First-principles data

Crystal	Symmetry	Case	Method	Result
Th2CeO6	Immm, no. 71	+1.6% [001] uniaxial strain	r2SCAN meta-GGA	distance from cerium to the furthest atom in its first coordination sphere 2.398 Å
CaCeZr2O7	Imma	-1.5% biaxial strain in the (100) plane	DFT (PBE)	distance from cerium to the furthest atom in its first coordination sphere 2.528 Å; out-of-plane strain normal to (100) 1.043 %